Simulation summary

[r2SCAN+rVV10] tetragonal As1 In2 Li1 Se2 (#119), (116) surface plane: surface energy = 0.60 J/m2
[r2SCAN+rVV10] triclinic Al4 Ca4 Pr1 Tb3 Te16 (#1), (11-1) surface plane: surface energy = 0.54 J/m2
[DFT-r2SCAN] trigonal Li4 Mg2 Si1 Te2 (#164): energy of formation = -0.82 eV/atom
[DFT-r2SCAN] α-PtO2 (#164): net moment = 0.00 μB/atom
[DD-RSH-CAM with spin-orbit coupling] orthorhombic Al2 N4 Ta1 V1 (#59): calculated excess of the least direct gap over the band gap by DD-RSH-CAM = 0.15 eV
[DFT-r2SCAN] cubic Hf4 Rh1 Ru3 (#229): calculated band gap = 0.00 eV
[r2SCAN+rVV10] orthorhombic Ag1 F8 Ta1 (#60): bulk modulus = 24 GPa
[DFT-r2SCAN] cubic Cu23 Sc6 (#225): net moment = 0.00 μB/atom
[DFT-HSE06] monoclinic Cl5 Cu2 Li2 Na1 Si4 Sr8 (#10): calculated band gap = 0.00 eV
[DFT-r2SCAN] Rh2In3Te (Fmm2): energy of formation = -0.36 eV/atom
[DFT-r2SCAN] tetragonal As2 Ir1 Ni1 Tb1 (#129): bulk modulus = 158 GPa
[DFT-r2SCAN] Y2MgPdO6 (P21/c): energy of formation = -2.73 eV/atom